Computed values

Task: estimate the rev-vdW-DF2 result for molybdenum(VI) oxide (MoO3) [Cmcm, No. 63] (at a pressure of 4 GPa).
Answer: maximum distance from O to its first-shell neighbors 1.938 Å and relative change in volume ΔV/V_0 -7.995 %

Task: estimate the r²SCAN result for CdSnSiGeO7 [P1] (+2.4% uniaxial strain along [010]).
Answer: maximum distance from O to its first-shell neighbors 1.769 Å and mean ε_trans -0.881 %

Q: What does r2SCAN+D3(BJ) give for Al2 Ge4 O11 [P-1, No. 2] ([010] axis strained uniaxially by -1%)?
A: The maximum distance from O to its first-shell neighbors is 1.937 Å and the mean ε_trans is 0.327 %.

Q: What does GGA-PBEsol give for Al3 La1 O12 Sr3 Ta1 [Amm2, No. 38] ([100] axis strained uniaxially by -0.8%)?
A: The maximum distance from O to its first-shell neighbors is 1.974 Å and the mean ε_trans is 0.220 %.

Task: estimate the r²SCAN result for lead hafnate (PbHfO3) [Amm2, No. 38] (+1.2% equibiaxial strain in (100)).
Answer: maximum distance from O to its first-shell neighbors 2.203 Å and ε_zz (z normal to the (100) plane) -0.773 %

Task: estimate the GGA-PBE result for La1 Nb1 O6 Pb2 [Amm2, No. 38].
Answer: maximum distance from O to its first-shell neighbors 2.760 Å

Task: estimate the GGA-PBEsol result for ordered Hf0.25Zr0.5Ti0.25O2 [Pm, No. 6] ([001] axis strained uniaxially by -1%).
Answer: maximum distance from O to its first-shell neighbors 2.157 Å and mean ε_trans 0.425 %

Task: estimate the GGA-PBE result for Nb1 O4 V1 [Pmmm, No. 47] (+0.5% equibiaxial strain in (001)).
Answer: maximum distance from O to its first-shell neighbors 2.041 Å and ε_zz (z normal to the (001) plane) -0.243 %

Q: What does GGA-PBE give for Co1 O4 V1 [Cmmm, No. 65] (-1% equibiaxial strain in (100))?
A: The maximum distance from O to its first-shell neighbors is 1.897 Å and the ε_zz (z normal to the (100) plane) is 0.417 %.

Q: What does GGA-PBE give for paraelectric CDP (-1.5% equibiaxial strain in (001))?
A: The maximum distance from O to its first-shell neighbors is 1.516 Å and the ε_zz (z normal to the (001) plane) is 1.341 %.

Task: estimate the GGA-PBEsol result for titanium(III) phosphate (TiPO4) [Cmcm, No. 63] (-0.5% equibiaxial strain in (010)).
Answer: maximum distance from O to its first-shell neighbors 1.580 Å and ε_zz (z normal to the (010) plane) 0.447 %

Q: What does GGA-PBE give for Ir1 Li4 O6 Ru1 [C2, No. 5] (+1.6% equibiaxial strain in (010))?
A: The maximum distance from O to its first-shell neighbors is 2.250 Å and the ε_zz (z normal to the (010) plane) is -0.984 %.

Q: What does r²SCAN give for ordered Ge0.25Si0.75O2 [C2, No. 5] ([010] axis strained uniaxially by -1.6%)?
A: The maximum distance from O to its first-shell neighbors is 1.739 Å and the mean ε_trans is 0.079 %.

Task: estimate the GGA-PBEsol result for Fe3 Ni3 O8 [Imm2, No. 44] ([001] axis strained uniaxially by +1.6%) (remark: doubtful).
Answer: maximum distance from O to its first-shell neighbors 2.010 Å and mean ε_trans -0.641 %

Q: What does GGA-PBE give for LN (LiNbO3) [C2/m, No. 12] (-1.5% equibiaxial strain in (010))?
A: The maximum distance from O to its first-shell neighbors is 2.081 Å and the ε_zz (z normal to the (010) plane) is 0.574 %.

Task: estimate the GGA-PBE result for ordered Mg0.25Zn0.75O [Amm2, No. 38] ([001] axis strained uniaxially by +2.25%).
Answer: maximum distance from O to its first-shell neighbors 2.055 Å and mean ε_trans -0.621 %

Q: What does DFT-LDA give for ordered Hf0.25Ti0.75O2 [P2/m, No. 10] (-1.5% equibiaxial strain in (100))?
A: The maximum distance from O to its first-shell neighbors is 2.064 Å and the ε_zz (z normal to the (100) plane) is 1.934 %.

Q: What does r²SCAN give for Ba2 O9 Sr1 Ti3 [Cmmm, No. 65] ([100] axis strained uniaxially by -1.6%)?
A: The maximum distance from O to its first-shell neighbors is 1.994 Å and the mean ε_trans is 0.376 %.

Task: estimate the GGA-PBEsol result for hafnia (HfO2) [Pca21, No. 29] (+1.5% equibiaxial strain in (001)) (remark: doubtful).
Answer: maximum distance from O to its first-shell neighbors 2.263 Å

Q: What does GGA-PBE give for ordered Sn0.25Ge0.75O2 [C2/m, No. 12] (+0.5% equibiaxial strain in (001))?
A: The maximum distance from O to its first-shell neighbors is 2.080 Å and the ε_zz (z normal to the (001) plane) is -0.561 %.

Task: estimate the GGA-PBEsol result for ordered LiGa0.5Al0.5O2 [Pc, No. 7] (+1% equibiaxial strain in (001)).
Answer: maximum distance from O to its first-shell neighbors 2.045 Å and ε_zz (z normal to the (001) plane) -0.682 %

Task: estimate the GGA-PBE result for WTiO4 [Cmmm] (+3.6% uniaxial strain along [100]).
Answer: maximum distance from O to its first-shell neighbors 2.028 Å and mean ε_trans -0.644 %

Task: estimate the GGA-PBEsol result for SiGeO4 [Cmmm] (-2.25% biaxial strain in the (001) plane).
Answer: maximum distance from O to its first-shell neighbors 1.872 Å and ε_zz (z normal to the (001) plane) 1.409 %

Q: What does GGA-PBE give for ordered Ba0.5Sr0.5TaO3 [Amm2, No. 38] ([100] axis strained uniaxially by +1.6%)?
A: The maximum distance from O to its first-shell neighbors is 2.112 Å and the mean ε_trans is -0.494 %.

Q: What does GGA-PBEsol give for PbSO3 [P21/m] (+1.5% biaxial strain in the (010) plane)?
A: The maximum distance from O to its first-shell neighbors is 1.548 Å and the ε_zz (z normal to the (010) plane) is -1.052 %.

Task: estimate the r²SCAN result for Nb1 O5 Ta1 [P2/m, No. 10] (-2.4% equibiaxial strain in (001)).
Answer: maximum distance from O to its first-shell neighbors 1.918 Å and ε_zz (z normal to the (001) plane) 1.356 %

Q: What does GGA-PBE give for Ga2TiO5 [C2/c] (+1.6% uniaxial strain along [010])?
A: The maximum distance from O to its first-shell neighbors is 2.147 Å and the mean ε_trans is -0.549 %.

Q: What does GGA-PBE give for Si2N2O [Cmc21] (+3% biaxial strain in the (010) plane)?
A: The maximum distance from O to its first-shell neighbors is 1.658 Å and the ε_zz (z normal to the (010) plane) is -1.504 %.

Task: estimate the r²SCAN result for ordered Sn0.5Ge0.5O2 [P2/c, No. 13] (-2.4% equibiaxial strain in (100)).
Answer: maximum distance from O to its first-shell neighbors 2.122 Å and ε_zz (z normal to the (100) plane) 2.350 %

Task: estimate the r²SCAN result for ordered Sr0.5Ca0.5TiO3 [Cmmm, No. 65] (+2% equibiaxial strain in (001)).
Answer: maximum distance from O to its first-shell neighbors 1.994 Å and ε_zz (z normal to the (001) plane) -1.294 %

Task: estimate the GGA-PBE result for ordered Hf0.75Zr0.25O2 [Amm2, No. 38] (+1.6% equibiaxial strain in (001)).
Answer: maximum distance from O to its first-shell neighbors 2.094 Å and ε_zz (z normal to the (001) plane) -0.589 %

Task: estimate the GGA-PBEsol result for beta-Cu2P2O7 [C2/m] (at 3 GPa).
Answer: maximum distance from O to its first-shell neighbors 1.574 Å and relative change in volume ΔV/V_0 -3.492 %